First-principles data

Task: estimate the DFT-r2SCAN result for Be2YNbSi2 (P-3m1).
Answer: density of states within about 0.2 eV of the Fermi level 0.192 states/eV per atom

Q: What does DFT-r2SCAN give for Hf6O (P-31c) (ε_biax = +2% in the (0001) plane, all other strains zero)?
A: The density of states within about 0.4 eV of the Fermi level is 0.528 states/eV per atom and the mean in-plane stress, positive in tension is 5.967 GPa.

Task: estimate the rev-vdW-DF2 result for AlN (aluminum nitride) (P-6m2).
Answer: bulk modulus 104 GPa
In experiments on AlN (P63mc), the bulk modulus is 201 GPa (ceramic, hot pressed, 1% porosity).

Q: What does PET-OMAD-S+D3(BJ) (machine-learned potential) give for an atomically thin sheet of InTe (indium monotelluride) (remark: without LO-TO splitting)?
A: The highest zone-center phonon frequency is 209 cm⁻¹.

Task: estimate the PET-OMat-S (machine-learned potential) result for Pd2RuPtSi8 (Pmm2) (remark: without LO-TO splitting).
Answer: highest zone-center phonon frequency 360 cm⁻¹

Q: What does PBE+D3 give for ordered Ba0.5Sr0.5FCl (Imma) (+1.5% uniaxial deformation along [001], cell otherwise fixed)?
A: The calculated smallest direct gap is 5.660 eV.

Task: estimate the PET-MAD-S 1.6 (machine-learned potential) result for ordered CoP0.5As0.5 (Pmc21) (ε_biax = -3.6% in the (001) plane, all other strains zero).
Answer: energy relative to the unstrained cell 40.21 meV/atom and mean in-plane stress, positive in tension -16.31 GPa

Q: What does DFT-PBE give for Li3ScAs2Mo2O14 (P-1) (remark: doubtful)?
A: The hole mass (harmonic mean over directions) is 2.678 m_e.

Q: What does GFN1-xTB (tight binding) give for ordered Hf0.5Zr0.5Si2N4 (Pm) (remark: doubtful)?
A: The mean electron effective mass is 5.65 electron masses.

Task: estimate the DFT-r2SCAN result for MoSiC2 (P3m1).
Answer: lattice constant a 3.117 Å, lattice constant c 10.99 Å, density 5.319 g/cm³, mean distance to the nearest neighbour 1.933 Å, shortest distance from Mo to its first shell of neighbours 1.986 Å and longest distance from Mo to its first shell of neighbours 2.127 Å

Q: What does MS2 give for TiNb2N3 (P-3m1) (on the lattice of ZrNb2N3)?
A: The calculated band gap is 0.00 eV.

Q: What does DFT-PBEsol give for ordered Ga0.875Al0.125P (P3m1)?
A: The volume is 20.1 Å³ per atom.